First-principles data

Pb2AlSbO6 [Fm-3m, cubic] by r2SCAN+rVV10 -> energy of formation -1.92 eV per atom
BaCuAs [P63/mmc, hexagonal] by GGA-PBE -> energy of formation -0.78 eV per atom